{"formula": "monoclinic As5Ga2In4P", "sg": "Cm", "xc": "LDA", "In2GaP3–In2GaAs3 mixing energy (Imm2 endmembers as reference) [meV per atom]": 5.191}